DFT results

a mean-field microkinetic model on r2SCAN+rVV10//rev-vdW-DF2 (worse than guessing on published processes) gives thermal Ru ALD on Ru(0001) with [Ru(CH2CHCH2)2(cod)] as precursor and N2H4 as co-reactant (doses: 10 Pa for 2 s then 100 Pa for 10 s, with 5 s purges, cod: 1,5-cyclooctadiene) (remark: this model missed its lab check; the model has no sink for the precursor's carbon, so any that stays limits growth; no sign that the precursor is stable) a highest temperature of the ALD window (scanned from 50 to 400 °C) of 400 °C.

a mean-field microkinetic model on r2SCAN+rVV10//rev-vdW-DF2 (worse than guessing on published processes) gives ABC-type thermal ALD of Rh on Rh(111) (A = CpRh(η4-butadiene), B = CH3CH2I, C = H2) (doses: 10 Pa for 2 s then 100 Pa for 10 s then 100 Pa for 10 s, with 5 s purges) (remark: this model missed its lab check; the precursor already loosens a ligand as it lands; the model has no sink for the precursor's carbon, so any that stays limits growth; no sign that the precursor is stable; the slab's lower magnetic state isn't used; the window has gaps) a highest temperature of the ALD window (scanned from 50 to 400 °C) of 400 °C.

a mean-field microkinetic model on rev-vdW-DF2 (worse than guessing on published processes) gives three-reactant thermal ALD of iridium on the Ir(211) facet, with an Ir(CH2CHCH2)3 dose, then an O2 dose, then a H2 dose (doses: 10 Pa for 2 s then 100 Pa for 10 s then 100 Pa for 10 s, with 5 s purges) (remark: this model missed its lab check; every site acts as a step edge in the model; the precursor already loosens a ligand as it lands; the model has no sink for the precursor's carbon, so any that stays limits growth; no sign that the precursor is stable; rests on which adsorbates are assumed to crowd each other; the precursor may go on decomposing, so the real window may end far lower; the film may be impure; near this end, the outcome rests on a by-product's vapour pressure, which is very unsure; near this end, growth that counts as self-limited may still rise with the dose) a highest temperature of the ALD window (scanned from 50 to 400 °C) of 300 °C.